DFT results

| Compound | Symmetry | System | Method | Remark | Equilibrium activation energy for diffusion by the Si vacancy mechanism, relative to its most stable site (Ta-rich limit) [eV] | Q (V_Si mechanism, equilibrium, Si-rich, from the most stable site) [eV] |
|---|---|---|---|---|---|---|
| tantalum disilicide (TaSi2) | P6_222 | Cu impurity, rich limits set by the pure elements or spontaneous vacancies, ignoring other compounds | RPBE on r2SCAN geometries | the same calculation in r2SCAN missed its lab check | 2.22 | 2.89 |